Computed values

NaAg2CuCl5 in Cmc21 was studied in r2SCAN+U+rVV10, where its enthalpy of formation equals -0.9 eV/atom.